Within DFT (PBEsol), Ti4CrN5 (I4/mmm) is found to have an E_f of -1.68 eV per atom.

C10H8N2 (P21/c) (under an applied pressure of 1.5 GPa) was studied in r2SCANh, where its calculated direct band gap equals 3.932 eV.